Calculated properties

According to r2SCAN+D3(BJ), a neutral In-on-Se antisite (site 1 of 4) in InGaSe2 (space group P-6m2) (48-atom cell) has an avg. 1NN radial relaxation around the defect (+ outward, − inward) of -0.150 angstrom and a maximum displacement of a host atom from its unrelaxed position of 0.369 angstrom. At the rVV10 level, a neutral Ba vacancy in BaPb2I6 (space group R-3m) (36-atom cell) shows an avg. 1NN radial relaxation around the defect (+ outward, − inward) of -0.267 angstrom and a maximum displacement of a host atom from its unrelaxed position of 0.268 angstrom. At the r²SCAN level, a neutral P-on-Ir antisite defect (PIr) (4-fold site) in tetragonal LaIr₂GeP (space group P4/nmm) (calculated in a cell of 30 atoms) shows an avg. 1NN radial relaxation around the defect (+ outward, − inward) of 0.174 angstrom and a maximum displacement of a host atom from its unrelaxed position of 0.361 angstrom. According to r²SCAN, a neutral Zn vacancy (VZn) (site 2 of 2) in tetragonal Pt₁₂AgZn₃ (space group P4/mmm) (calculated in a cell of 32 atoms) has an avg. 1NN radial relaxation around the defect (+ outward, − inward) of -0.028 angstrom and a maximum displacement of a host atom from its unrelaxed position of 0.048 angstrom. At the r²SCAN level, a neutral As vacancy (VAs) (next to 1 B and 3 Ga) in trigonal GaBAs₂ (space group P3m1) (calculated in a cell of 36 atoms) shows an avg. 1NN radial relaxation around the defect (+ outward, − inward) of -0.259 angstrom and a maximum displacement of a host atom from its unrelaxed position of 0.481 angstrom. At the r²SCAN level, a neutral Pd-on-Ni antisite (site 5 of 5) in PtPd2Ni5 (space group Pmm2) (32-atom cell) shows an avg. 1NN radial relaxation around the defect (+ outward, − inward) of 0.047 angstrom and a maximum displacement of a host atom from its unrelaxed position of 0.081 angstrom. According to r²SCAN, a neutral F vacancy (VF) in tetragonal Cs₂MnF₂Cl₄ (space group I4/mmm) (calculated in a cell of 36 atoms) has an avg. 1NN radial relaxation around the defect (+ outward, − inward) of 0.167 angstrom and a maximum displacement of a host atom from its unrelaxed position of 0.289 angstrom. According to r²SCAN, a neutral Pd-on-Ti antisite defect (PdTi) (site 1 of 2) in tetragonal YTi₃Pd₁₂ (space group P4/mmm) (calculated in a cell of 32 atoms) has an avg. 1NN radial relaxation around the defect (+ outward, − inward) of 0.030 angstrom and a maximum displacement of a host atom from its unrelaxed position of 0.114 angstrom. According to r²SCAN, a neutral Co-on-Al antisite defect (CoAl) in cubic FeCoNiAl (space group F4̄3m) (calculated in a cell of 32 atoms) has an avg. 1NN radial relaxation around the defect (+ outward, − inward) of 0.022 angstrom and a maximum displacement of a host atom from its unrelaxed position of 0.068 angstrom. According to r²SCAN, a neutral Pt-on-Zn antisite in PtZn2Al (space group P63/mmc) (32-atom cell) has an avg. 1NN radial relaxation around the defect (+ outward, − inward) of -0.039 angstrom and a maximum displacement of a host atom from its unrelaxed position of 0.286 angstrom. At the PBEsol level, a neutral S-on-Pb antisite defect (SPb) (site 1 of 7) in triclinic Pb₇SSe₂Te₄ (space group P1) (calculated in a cell of 28 atoms) shows an avg. 1NN radial relaxation around the defect (+ outward, − inward) of -0.047 angstrom and a maximum displacement of a host atom from its unrelaxed position of 0.347 angstrom. At the r²SCAN level, a neutral Ge-on-Al antisite defect (GeAl) (4-fold site) in rhombohedral LaAgAl₄Ge₂ (space group R3̄m) (calculated in a cell of 32 atoms) shows an avg. 1NN radial relaxation around the defect (+ outward, − inward) of 0.030 angstrom and a maximum displacement of a host atom from its unrelaxed position of 0.062 angstrom. At the r²SCAN level, a neutral Se vacancy (VSe) in trigonal Hf₆FeSe₂ (space group P31m) (calculated in a cell of 27 atoms) shows an avg. 1NN radial relaxation around the defect (+ outward, − inward) of 0.006 angstrom and a maximum displacement of a host atom from its unrelaxed position of 0.089 angstrom. According to r²SCAN, a neutral Si vacancy (Vac_Si) (next to 8 Nb and 2 V) in monoclinic Nb₄VSi₃ (space group C2/c) (calculated in a cell of 32 atoms) has an avg. 1NN radial relaxation around the defect (+ outward, − inward) of -0.015 angstrom and a maximum displacement of a host atom from its unrelaxed position of 0.082 angstrom. According to r²SCAN, a neutral B vacancy (VB) in zinc-blende BN (calculated in a cell of 54 atoms) has an avg. 1NN radial relaxation around the defect (+ outward, − inward) of 0.135 angstrom and a maximum displacement of a host atom from its unrelaxed position of 0.135 angstrom. According to r²SCAN, a neutral P vacancy (site 4 of 5) in In6Al2P5Sb3 (space group Pm) (32-atom cell) has an avg. 1NN radial relaxation around the defect (+ outward, − inward) of -0.168 angstrom and a maximum displacement of a host atom from its unrelaxed position of 0.585 angstrom. At the r²SCAN level, a neutral Au-on-Ag antisite defect (AuAg) (10-fold site) in orthorhombic Au₈Ag₃Ga₂ (space group Cmmm) (calculated in a cell of 26 atoms) shows an avg. 1NN radial relaxation around the defect (+ outward, − inward) of 0.000 angstrom and a maximum displacement of a host atom from its unrelaxed position of 0.038 angstrom. At the r²SCAN level, a neutral Al-on-Cu antisite defect (AlCu) (next to 8 Al and 3 Cu) in trigonal Ni₂Cu₄Al₉ (space group P3̄m1) (calculated in a cell of 45 atoms) shows an avg. 1NN radial relaxation around the defect (+ outward, − inward) of 0.052 angstrom and a maximum displacement of a host atom from its unrelaxed position of 0.128 angstrom. At the r²SCAN level, a neutral Te-on-Cd antisite defect (TeCd) (site 3 of 3) in trigonal MgCd₃Hg₂Te₆ (space group P3m1) (calculated in a cell of 36 atoms) shows an avg. 1NN radial relaxation around the defect (+ outward, − inward) of 0.179 angstrom and a maximum displacement of a host atom from its unrelaxed position of 0.335 angstrom. At the r²SCAN level, a neutral Pt vacancy (VPt) in tetragonal Rh₂PtSn (space group P4/mmm) (calculated in a cell of 32 atoms) shows an avg. 1NN radial relaxation around the defect (+ outward, − inward) of -0.026 angstrom and a maximum displacement of a host atom from its unrelaxed position of 0.059 angstrom. According to r2SCAN+rVV10, a neutral S vacancy (VS) (site 1 of 3) in hexagonal WMo₃S₆Te₂ (space group P6̄m2) (calculated in a cell of 36 atoms) has an avg. 1NN radial relaxation around the defect (+ outward, − inward) of 0.028 angstrom and a maximum displacement of a host atom from its unrelaxed position of 0.114 angstrom. According to r²SCAN, a neutral Al vacancy (VAl) (site 2 of 2) in tetragonal In₃Ga₃Al₂P₈ (space group P4̄) (calculated in a cell of 32 atoms) has an avg. 1NN radial relaxation around the defect (+ outward, − inward) of -0.103 angstrom and a maximum displacement of a host atom from its unrelaxed position of 0.103 angstrom. According to r²SCAN, a neutral Ti-on-Pd antisite defect (TiPd) in cubic TiPdNi₄ (space group F4̄3m) (calculated in a cell of 24 atoms) has an avg. 1NN radial relaxation around the defect (+ outward, − inward) of 0.003 angstrom and a maximum displacement of a host atom from its unrelaxed position of 0.121 angstrom. At the r²SCAN level, a neutral W vacancy (VW) in orthorhombic SrCa₂WN₄ (space group Pmn2₁) (calculated in a cell of 32 atoms) shows an avg. 1NN radial relaxation around the defect (+ outward, − inward) of -0.383 angstrom and a maximum displacement of a host atom from its unrelaxed position of 1.370 angstrom.